{"compound": "CaCd2P2 (10-11) [P-3m1]/MgGeP2 (110) [I-42d] interface", "method": "r2SCAN+rVV10", "ideal work of separation (W_sep) [J m⁻²]": 0.61, "minimum atom–atom distance between film and substrate [Å]": 2.25, "interface dipole potential [eV]": -0.68}